Compound	Symmetry	System	Method	Remark	Result
TiAsS4	P2/m	-	TASK	-	density of states within about 0.2 eV of the Fermi level 0.303 states/eV per atom
hexagonal LaIrGe	No. 194	-	mBEEF	-	density of states within about 0.2 eV of the Fermi level 0.745 states/eV per atom
Au2ZnGa2	P-3m1	(0001) surface, 10.5 Å film	r2SCAN meta-GGA	-	density of states within about 0.2 eV of the Fermi level 0.284 states/eV per atom
orthorhombic Zr3FeN	No. 63	-	DFT-LDA	-	density of states within about 0.2 eV of the Fermi level 0.781 states/eV per atom
rhombohedral LiIrF6	No. 148	-	DFT-LDA	-	density of states within about 0.2 eV of the Fermi level 0.801 states/eV per atom; spin polarisation near the Fermi level -99.65 %; largest spin moment on one atom 1.214 μB
orthorhombic Au4Si(110) surface	No. 20	14.0 Å thick film	DFT (PBEsol)	doubtful	density of states within about 0.2 eV of the Fermi level 0.177 states/eV per atom
tetragonal TiRh8	No. 139	-	HSE06 hybrid DFT	-	density of states within about 0.2 eV of the Fermi level 0.688 states/eV per atom
tetragonal TiNi8(100) surface	No. 139	7.4 Å thick film	HSE06 hybrid DFT	-	density of states within about 0.2 eV of the Fermi level 0.277 states/eV per atom; spin polarisation near the Fermi level -34.66 %; largest spin moment on one atom 0.911 μB